| Crystal | System | Method | Remark | Thermochemical threshold energy at 0 K [eV] |
|---|---|---|---|---|
| gas-phase dissociative ionization e⁻ + Si(nBu)F3 → Si(nBu)F2 + F⁺ + 2 e⁻ | - | ωB97M-V//ωB97X-D3(BJ) | not checked against measurements | 24.50 |
| reaction SnH3(NiPr2)(g) + e⁻ → SnH3⁻(g) + NiPr2(g) | - | ωB97M-V//ωB97X-D3(BJ) | not checked against measurements | 0.64 |
| gas-phase dissociative electron attachment e⁻ + SnF4(OMe2) → SnF3(OMe2) + F⁻ | - | r2SCAN-D4//ωB97X-D3(BJ) | not checked against measurements | 1.43 |
| the gas-phase dissociative ionization e⁻ + GaH(NMe3) → GaH + NMe3⁺ + 2 e⁻ | - | ωB97M-V//ωB97X-D3(BJ) | not checked against measurements | 8.29 |
| gas-phase ion-pair formation e⁻ + HfCp2Br → HfCp2⁺ + Br⁻ + e⁻ | - | PBE0-D3(BJ)//ωB97X-D3(BJ) | not checked against measurements | 6.80 |
| Ni⁺ + PH3 + 2e⁻ product channel in the electron ionization of gas-phase Ni(PH3) | - | CCSD(T)//ωB97X-D3(BJ) | not checked against measurements; a large triples correction | 8.90 |
| loss of F⁻ from AlF2Br on gas-phase electron attachment to leave neutral AlFBr | - | B2GP-PLYP-D3(BJ)//ωB97X-D3(BJ) | not checked against measurements | 3.18 |
| gas-phase dissociative ionization e⁻ + GaMe(NHMe) → GaMe⁺ + NHMe + 2 e⁻ | - | ωB97M-V//ωB97X-D3(BJ) | not checked against measurements | 9.55 |
| gas-phase dissociative electron attachment e⁻ + SnMe3Ph → SnMe3 + Ph⁻ | - | r2SCAN-D4//ωB97X-D3(BJ) | not checked against measurements | 2.24 |
| SnO⁺ formation from gas-phase SnOI (e⁻ + SnOI → SnO⁺ + I + 2e⁻) | - | r2SCAN-D4//ωB97X-D3(BJ) | not checked against measurements | 10.57 |
| gas-phase dissociative electron attachment e⁻ + ZnMe(OMe) → Zn(OMe)⁻ + CH3 | - | PBE0-D3(BJ)//ωB97X-D3(BJ) | not checked against measurements | 1.51 |
| B⁺ + OH + 2e⁻ product channel in the electron ionization of gas-phase B(OH) | - | B2GP-PLYP-D3(BJ)//ωB97X-D3(BJ) | not checked against measurements | 15.14 |
| the gas-phase ion-pair formation e⁻ + Ru(NMe2) → Ru⁺ + NMe2⁻ + e⁻ | - | ωB97M-V//ωB97X-D3(BJ) | not checked against measurements; an atom's spin-orbit lowering may be too small | 8.74 |
| gas-phase dissociative ionization e⁻ + OEt → HCHO + CH3⁺ + 2 e⁻ | parent molecule: ethoxyl radical | ωB97M-V//ωB97X-D3(BJ) | not checked against measurements; a structure keeps a stray imaginary mode | 10.34 |
| the gas-phase dissociative electron attachment e⁻ + Si2F6 → SiF3SiF2 + F⁻ | parent molecule: hexafluorodisilane | ωB97M-V//ωB97X-D3(BJ) | not checked against measurements | 3.48 |
| gas-phase dissociative electron attachment e⁻ + InMeEt → InEt + CH3⁻ | - | r2SCAN-D4//ωB97X-D3(BJ) | not checked against measurements | 1.27 |
| the gas-phase dissociative ionization e⁻ + Al(iPr)Cl2 → AlCl2 + iPr⁺ + 2 e⁻ | - | B2GP-PLYP-D3(BJ)//ωB97X-D3(BJ) | not checked against measurements | 10.40 |
| gas-phase ion-pair dissociation e⁻ + WF2Cl3 → WF2Cl2⁺ + Cl⁻ + e⁻ | - | PBE0-D3(BJ)//ωB97X-D3(BJ) | not checked against measurements | 8.04 |
| gas-phase dissociative ionization e⁻ + S(OH)(OiPr) → S(OH)⁺ + OiPr + 2 e⁻ | - | r2SCAN-D4//ωB97X-D3(BJ) | not checked against measurements | 11.94 |
| gas-phase dissociative ionization e⁻ + nHexNH2 → CH3CH2CH2CH2CH2CH2 + NH2⁺ + 2 e⁻ | parent molecule: hexylamine | ωB97M-V//ωB97X-D3(BJ) | - | 14.74 |
| the gas-phase dissociative ionization e⁻ + ReO2Cl → ReOCl⁺ + O + 2 e⁻ | - | CCSD(T)//ωB97X-D3(BJ) | not checked against measurements; some of this molecule's thresholds have a large triples correction | 15.80 |
| electron-induced loss of a singly charged chlorine cation from gas-phase GeCl3(NCO) leaving neutral GeCl2(NCO) and 2 free electrons | - | ωB97M-V//ωB97X-D3(BJ) | not checked against measurements | 16.84 |
| gas-phase dissociative electron attachment e⁻ + ZnMe(dmae) → ZnMe + dmae⁻ | dmae: 2-dimethylaminoethoxo | B2GP-PLYP-D3(BJ)//ωB97X-D3(BJ) | not checked against measurements | 2.51 |
| reaction TeH(SiH3)(g) + e⁻ → TeH⁺(g) + SiH3(g) + 2e⁻ | - | B2GP-PLYP-D3(BJ)//ωB97X-D3(BJ) | not checked against measurements | 11.61 |
| gas-phase ion-pair formation e⁻ + GeMe3(OSiH3) → GeMe2(OSiH3)⁺ + CH3⁻ + e⁻ | - | ωB97M-V//ωB97X-D3(BJ) | not checked against measurements | 9.84 |
| the gas-phase ion-pair formation e⁻ + P(OH)2 → P(OH)⁺ + OH⁻ + e⁻ | - | PBE0-D3(BJ)//ωB97X-D3(BJ) | not checked against measurements | 10.95 |
| gas-phase dissociative ionization e⁻ + Se(OEt)2 → Se(OEt) + OEt⁺ (rearranged) + 2 e⁻ | - | CCSD(T)//ωB97X-D3(BJ) | not checked against measurements | 8.83 |
| gas-phase dissociative electron attachment e⁻ + Hf(NMe2)(OH) → Hf(NMe2) + OH⁻ | - | B2GP-PLYP-D3(BJ)//ωB97X-D3(BJ) | not checked against measurements | 3.95 |
| the gas-phase dissociative electron attachment e⁻ + SiCl2(thf) → SiCl2⁻ + THF | thf: tetrahydrofuran | PBE0-D3(BJ)//ωB97X-D3(BJ) | not checked against measurements | -0.49 |
| gas-phase dissociative electron attachment e⁻ + InMe2(dmp) → InMe(dmp) + CH3⁻ | dmp: 3-dimethylaminopropyl | B2GP-PLYP-D3(BJ)//ωB97X-D3(BJ) | not checked against measurements | 2.81 |
| the gas-phase dissociative electron attachment e⁻ + HfMeF → HfMe + F⁻ | - | CCSD(T)//ωB97X-D3(BJ) | not checked against measurements; the spin-orbit correction may lower a closed shell slightly too much | 3.56 |
| reaction Mg(NCO)2(g) + e⁻ → Mg(NCO)(g) + NCO⁺(g) + 2e⁻ | - | r2SCAN-D4//ωB97X-D3(BJ) | not checked against measurements | 16.30 |